DFT results

crystal & symmetry & system & functional & remark & site energy referenced to the most favourable on-terrace adatom site [eV] \\
\hline
Ru & P63/mmc & solute Si on the (0001) surface, unreconstructed, with the B step (close-packed, with a triangular microfacet), on the vicinal (01-19) surface with terraces 10.5 Å wide on average, between A and B steps in turn, one Si per 8.1 Å of step, with Si as an adatom on the terrace, in an fcc hollow & PBEsol & not checked against measurements; on a coarse k-mesh & 0.32 \\